We ran DFT (LDA) on monoclinic CaCdZnTe2Se (C2) and found that its direction-averaged hole mass mh (harmonic mean) is 0.954 m0.